Crystal; Space group; Functional; Calculated band gap [eV]
tetragonal AuGaS₂; I4̄2d; SCAN; 0.2
trigonal Rh₂Au; P3̄m1; HSE06; 0.0
WNi2Si2; I4/mmm; SCAN; 0.0
hexagonal SnClI₃; P6₃mc; B1WC; 2.7